Calculated properties

| Compound | Space group | Theory | Compression modulus [GPa] |
|---|---|---|---|
| Ca2Ni3RhSn4 | P-4m2 | r²SCAN | 91 |
| Ba3FSi | C2/m | r2SCAN+rVV10 | 18 |